First-principles data

* ceria (CeO$_{2}$): DFT-r2SCAN computed energy band gap 2.20 eV; vs observed: band gap 3.2 eV (bulk)